Simulation summary

| formula | space group | case | theory | remark | result |
|---|---|---|---|---|---|
| gas-phase dissociation HfCl3(StBu)⁺ → HfCl3⁺ + StBu | - | - | ωB97M-V//ωB97X-D3(BJ) | not checked against measurements | D(0 K) 2.81 eV |
| interstitial C at a Σ17 61.9° (1 -5 5)/(-7 -1 1) asymmetric GB in bcc Mo | - | site at rank 54 of 64 in descending stability according to a machine-learned interatomic potential, solute atoms per area 0.71 nm⁻² | DFT (PBEsol) | not checked against measurements | segregation energy relative to the most stable bulk Mo site (negative = bound) -0.15 eV |
| beta-silicon nitride | P6_3/m, no. 176 | Pt at the Si position (Pt_Si), spin magnetic moments of 1 and 0 μB in charge states +1 and 0, respectively | HISS | such values missed their lab check | relaxation energy in charge state +1, from the equilibrium geometry of charge state 0 0.64 eV; HR factor, q = +1, starting at the q = 0 geometry 13; ħΩ (charge +1, +1/0 configuration coordinate) 39 meV; relaxation energy in charge state 0, from the equilibrium geometry of charge state +1 0.68 eV; HR factor, q = 0, starting at the q = +1 geometry 13; ħΩ (charge 0, +1/0 configuration coordinate) 41 meV |
| methylated amorphous SiO2 (a model of SiOCH), with 2.8 Si-CH3 and 1.4 OH per nm² | - | reaction O-H* + Ru(acac)3 → O-Ru(acac)2* + Hacac (Ru(acac)3 = tris(acetylacetonato)ruthenium) at a full inhibitor layer of (dimethylamino)trimethylsilane (bound by SiMe3(NMe2) + H* → SiC3H9* + C2H7N; 0.7 per nm²), 1.45 nm² cell, gas at 10 Pa | transition-state theory on optB88-vdW//r²SCAN+rVV10 | not checked against measurements; an unconfirmed saddle; one patch of a glass that a learned potential made; the slab may have a lower form; with estimated vibrations | log10 of the back-reaction rate constant in s⁻¹ at 250 °C 12.1; decadic logarithm of the reaction probability per incident molecule at 250 °C -14.1 |
| Σ13 (31-40) twin boundary in WC-type MoP | - | - | LAK + Landauer transport | the same calculation in r2SCAN missed its lab check on pure metals' clean boundaries | area-specific resistance 3.91 fΩ m²; R̄ 69.6 %; Landauer conductance per unit cross-sectional area 0.1779 ×10¹⁵ S/m² |
| amorphous InGaZnO4 (cooled at 3 K/ps) | - | O atom (bonded to 2 Ga and 1 Zn at 1.83 to 1.97 Å), defect-free, quenched sample 8 | DFT (r2SCAN) | such values missed their lab check; a learned potential made the glass | C_Q(¹⁷O) 4.47 MHz; electric-field-gradient (EFG) asymmetry η 0.47 |
| diffusion of the interstitial H along the (211) twin boundary in C11b WSi2 | - | - | RPBE | not checked against measurements | barrier height for diffusive migration along [1-20] 0.39 eV; barrier height for diffusive migration along [21-5] 0.39 eV; lowest-direction migration energy relative to bulk 0.08 eV; migration barrier in the easiest direction minus the bulk's, plus the segregation energy -0.74 eV |
| HfO2 | Pca21 | Ta on Hf's site, net spin 0 μB at charge +1 and 1 μB at charge 0 | DFT (r2SCAN) | such energies were too low in their lab check | vertical emission energy for radiative capture of an electron by the defect in charge state +1 0.22 eV; optical ionization energy (vertical) for electron detrapping from charge 0 1.83 eV; vertical emission energy for radiative hole capture at charge state 0 3.11 eV; vertical optical transition energy for hole ionization at q = +1 4.71 eV |